DFT results

Crystal, Space group, Case, Theory, Remark, ⁹¹Zr quadrupole coupling constant CQ [MHz], Voronoi spin population of the atom [electrons]
monoclinic zirconium dioxide, "P21/c, #14", "La–Y complex (LaZr–YZr), charge -1, spin 1/2, about C1 symmetry, nucleus: Zr with 7 O at 2.05 to 2.25 Å, 3.07 Å from the atom with the most spin", PBEsol on HSE06 geometries, this charge is never the stable one, -17.4, -0.004